First-principles data

## orthorhombic TaPt (Cmcm)
DFT (PBEsol) results
DOS within ~0.2 eV of E_F: 0.896 states/eV per atom
average electron speed at the Fermi level: 3.579 10⁵ m/s